Calculated properties

DFT (LDA) run on hexagonal Cd2HgS3 in P63mc, antimony at the cadmium position (site 2 of 2), 1 in 12 finished: theoretical gap between filled and empty levels = 0.000 eV
DFT-r2SCAN run on VTeSe4, sheet finished: theoretical gap between filled and empty levels = 0.101 eV